r2SCAN predicts that Al<sub>5</sub>CoSc in P4/mmm, no. 123 has a minimum over directions of the r2SCAN phonon-limited resistivity ρ at 300 K of 8.70 μΩ-cm, a resistivity anisotropy ρ<sub>max</sub>/ρ<sub>min</sub> (r2SCAN) of 2.39, an electron-phonon resistivity at 77 K in the Ziman approximation of 0.89 μΩ-cm, a phonon-limited (1/ρ)(dρ/dT) at T = 300 K from r2SCAN of 0.41 % per K, a Drude relaxation time at 300 K (r2SCAN) of 23.3 fs and a ħω_p (r²SCAN) of 4.41 eV. linear response in PBEsol predicts that MoTi in Cmmm, no. 65 has a λ of 0.75. Experiment gives H2MoO4 (phase not stated) a density of 3.112 g/cm³. r2SCAN+D4 gives MoO3·H2O in P21 a crystal density of 3.79 g/cc. r2SCAN+rVV10 gives Ge<sub>2</sub>O<sub>8</sub>Pb<sub>2</sub>Th in C2/m, no. 12 a crystal density of 8.08 g/cc and a cohesive energy of the solid of 5.57 eV/atom.